Computed values

According to r²SCAN, Li₅NaTePo₂ (Imm2) has a mean distance from Li to its 4 nearest neighbours of 2.924 Å. At the r²SCAN level, VLiNa₂S₂Se₂ (P2) shows a mean distance from Li to its 4 nearest neighbours of 2.497 Å and a mean distance from Na to its 4 nearest neighbours of 2.848 Å.